compound, symmetry, case, functional, work function [eV], lab value
rock-salt GaP(001) slab, Fm-3m, 5.1 Å film, GGA-PBEsol, 5.31, GaP (F-43m): work function 4.8 eV